Computed values

compound & symmetry & system & theory & remark & result \\
\hline
Cu2Zn3 & #43 & (100) facet, film 8.7 angstroms in thickness & vdW-DF-cx & - & vacuum work function 4.69 eV \\
Sc3Ir2Ni & #164 & Ru incorporated on the Ir sublattice (site 2 of 3), 1 of 12 replaced & HSE & - & substitution energy 0.60 eV \\
Nb5CrMn4 & #123 & (110) facet, film 8.6 angstroms in thickness & HSE & doubtful & vacuum work function 4.38 eV \\
Zr3TiAs4 & #156 & (11-20) facet, film 5.6 angstroms in thickness & r²SCAN & - & mean distance to the closest neighbouring atom 2.550 Å; geometric slab thickness excluding atomic radii 4.207 Å; minimum nearest-neighbour distance 2.430 Å \\
SrPd6Sb4 & #187 & neutral Pd vacancy (11-fold site), 33-atom host supercell & vdW-DF-cx & - & average DOS within approximately ±0.4 eV of the Fermi level 0.477 states/eV per atom \\
HfZrTi2As2 & I4mm & neutral Hf vacancy, 30-atom cell & r²SCAN & - & average outward movement of the atoms coordinating the defect site -0.031 Å; max. displacement of host atoms 0.039 Å \\
BaLa2Se3 & #164 & - & WC & - & average DOS within approximately ±0.4 eV of the Fermi level 0.456 states/eV per atom \\
HfTiN & C2/m & neutral Hf interstitial, 36-atom cell & SOGGA11 & - & average DOS within approximately ±0.4 eV of the Fermi level 0.654 states/eV per atom \\
In3Ga3AlSb7 & #8 & Cd incorporated on the In sublattice (site 2 of 3), 1 of 9 replaced & GGA-PBEsol & - & substitution energy 0.35 eV \\
W2P3 & C2/m & Se substituting for P (site 1 of 3), 1 in 18 & r2SCAN+SOC & - & average DOS within approximately ±0.4 eV of the Fermi level 0.335 states/eV per atom \\
BaCaCdPAs & Cmc21 & (010) surface, 8.6 Å film & PET-MAD-S 1.6+D3(BJ) (machine-learned potential) & - & surface energy 0.88 J/m² \\
CuIn4 & P4/nbm & - & r²SCAN & doubtful & average DOS within approximately ±0.2 eV of the Fermi level 0.425 states/eV per atom \\